MgZrPt2 [Cmcm, #63]
functional: GGA-PBEsol
density of states within about 0.4 eV of the Fermi level: 0.545 states/eV per atom

ZrNbAl4 [F-43m, #216], scandium-on-zirconium substitution (Sc_Zr), 1 out of 4
functional: HSE06 hybrid DFT
density of states within about 0.4 eV of the Fermi level: 0.299 states/eV per atom

NbSi4C5 [P3m1], Bi substituting for Nb, 1 in 7
functional: GAM
density of states within about 0.4 eV of the Fermi level: 0.196 states/eV per atom

Cu3Sn [P63/mmc, #194], lead-on-copper substitution (Pb_Cu), 1 out of 18
functional: r2SCAN meta-GGA
density of states within about 0.4 eV of the Fermi level: 0.254 states/eV per atom

Co2Al3Si [Fd-3m, #227], neutral carbon interstitial (C_i), 24-site supercell
functional: r2SCAN meta-GGA
density of states within about 0.4 eV of the Fermi level: 0.439 states/eV per atom

Re3As7 [Im-3m, #229], tin-on-arsenic substitution (Sn_As) (next to 1 As and 3 Re), 1 out of 28
functional: r2SCAN meta-GGA
density of states within about 0.4 eV of the Fermi level: 0.405 states/eV per atom

Sr2CaPd3Sb4 [P-4m2, #115], neutral strontium monovacancy (V_Sr), 30-site supercell
functional: r²SCAN-L
density of states within about 0.4 eV of the Fermi level: 0.442 states/eV per atom

LuLaO2 [R-3m], neutral La vacancy, 28-atom cell
functional: r2SCAN meta-GGA
density of states within about 0.4 eV of the Fermi level: 0.272 states/eV per atom

MnFe8Co3Ni4 [P4mm, #99]
functional: AM05
remark: doubtful
density of states within about 0.4 eV of the Fermi level: 1.220 states/eV per atom
spin polarisation near the Fermi level: -13.06 %
largest spin moment on one atom: 2.522 μB

CrZrTaC3 [Imm2, #44], silicon-on-carbon substitution (Si_C) (site 3 of 3), 1 out of 15
functional: GGA-PBEsol
density of states within about 0.4 eV of the Fermi level: 0.393 states/eV per atom
spin polarisation near the Fermi level: 7.55 %
net spin moment of the cell: 2.754 μB
largest spin moment on one atom: 1.473 μB

metallic silver (Ag), indium at a substitutional site (In_Ag), 1 out of 27
functional: GGA-PBEsol
remark: doubtful
density of states within about 0.4 eV of the Fermi level: 0.311 states/eV per atom

Ti7C3N4 [R-3m, #166], boron-on-nitrogen substitution (B_N) (site 2 of 2), 25% B substitution
functional: rVV10
density of states within about 0.4 eV of the Fermi level: 0.354 states/eV per atom

TaNb4Ge3 [I4/mcm, #140]
functional: HSE06 hybrid DFT
density of states within about 0.4 eV of the Fermi level: 0.405 states/eV per atom

ordered V3W0.5Mo0.5 [Amm2, #38]
functional: r2SCAN meta-GGA
density of states within about 0.4 eV of the Fermi level: 1.238 states/eV per atom

Ta2Ru3Co3 [Pmm2, #25], gallium-on-cobalt substitution (Ga_Co) (site 1 of 2), 1 out of 12
functional: HSE06 hybrid DFT
density of states within about 0.4 eV of the Fermi level: 0.603 states/eV per atom

Hf2ZrAlN [Cmc21]
functional: GGA-PBEsol
density of states within about 0.4 eV of the Fermi level: 0.539 states/eV per atom
shear modulus (Hill average): 100.1 GPa
Young's modulus (Hill average): 247.2 GPa
highest zone-centre vibration of the computed cell: 544.6 cm⁻¹
energy of mixing from Hf3AlN and Zr3AlN in the Cmcm structure: -0.888 meV/atom
Poisson's ratio (Hill average): 0.235

HfTi3Ga2 [Pmc21], neutral Ti interstitial, 24-atom cell
functional: HISS
density of states within about 0.4 eV of the Fermi level: 0.545 states/eV per atom

Sc4Au2AgGa [R-3m]
functional: rev-vdW-DF2
density of states within about 0.4 eV of the Fermi level: 0.890 states/eV per atom

SnSi15 [P3m1], neutral Si vacancy (site 8 of 15), 64-atom cell
functional: HISS
density of states within about 0.4 eV of the Fermi level: 0.050 states/eV per atom

diiron silicide (Fe2Si) [P-3m1, #164], gallium-on-silicon substitution (Ga_Si), 1 out of 12
functional: GGA-PBEsol
density of states within about 0.4 eV of the Fermi level: 0.707 states/eV per atom
spin polarisation near the Fermi level: 22.40 %
net spin moment of the cell: 23.23 μB
largest spin moment on one atom: 2.525 μB

MgYAu2Zn2 [P-3m1, #164], gallium-on-zinc substitution (Ga_Zn), 1 out of 12
functional: r2SCAN meta-GGA
density of states within about 0.4 eV of the Fermi level: 0.430 states/eV per atom

A15 Mo3Ir, rhodium-on-iridium substitution (Rh_Ir), 1 out of 8
functional: r2SCAN meta-GGA
density of states within about 0.4 eV of the Fermi level: 1.061 states/eV per atom

Au7AgIn6Sn2 [Pmm2, #25], neutral interstitial indium (In_i), 32-site supercell
functional: optB88-vdW
density of states within about 0.4 eV of the Fermi level: 0.334 states/eV per atom

Ti2Cr2CuTe8 [Imm2, #44]
functional: GGA-PBEsol
density of states within about 0.4 eV of the Fermi level: 0.437 states/eV per atom
spin polarisation near the Fermi level: 20.79 %
largest spin moment on one atom: 2.824 μB
energy of mixing from Ti4CuTe8 and Cr4CuTe8 in the F-43m structure: -0.057 meV/atom

NbS2 [P-6m2]
functional: DFT-LDA
density of states within about 0.4 eV of the Fermi level: 0.694 states/eV per atom

Mg2IrCuO6 [R3, #146], neutral magnesium monovacancy (V_Mg) (site 1 of 2), 40-site supercell
functional: mBEEF
density of states within about 0.4 eV of the Fermi level: 0.582 states/eV per atom

La2YO3 [P-3m1, #164], neutral lanthanum monovacancy (V_La), 24-site supercell
functional: r2SCAN meta-GGA
density of states within about 0.4 eV of the Fermi level: 0.366 states/eV per atom

TiTa2W5 [I4/mmm, #139]
functional: r²SCAN+SOC
density of states within about 0.4 eV of the Fermi level: 0.825 states/eV per atom

VMo2CrN4 [P-6m2], W substituting for Mo, 1 in 8
functional: MGGAC
density of states within about 0.4 eV of the Fermi level: 0.491 states/eV per atom

Zn4Ga6Al5In [C2/m, #12]
functional: HSE06 hybrid DFT
density of states within about 0.4 eV of the Fermi level: 0.312 states/eV per atom

AuAg12Sn3 [Amm2, #38]
functional: HSEsol
density of states within about 0.4 eV of the Fermi level: 0.250 states/eV per atom

Lu3Pd4 [R-3], neutral Pd vacancy (site 3 of 3), 28-atom cell
functional: GGA-PBEsol
density of states within about 0.4 eV of the Fermi level: 0.491 states/eV per atom